HSE06 hybrid DFT run on diamond cubic Si (Fd-3m), interstitial vanadium (V, which isn't a vacancy), charge +2, spin 3/2, about Td symmetry, nucleus: Si with 4 Si at 2.34 to 2.35 Å, 4.82 Å from the atom with the most spin, mean of 4 alike (remark: the isotropic part lacks core polarization) finished: ²⁹Si a_iso = -7.27 MHz, ²⁹Si anisotropic hyperfine parameter b (with A∥ = a + 2b) = -0.87 MHz